Y2PI2 [P-3m1] by r2SCAN+rVV10 => cell volume per atom 30.5 Å^3/atom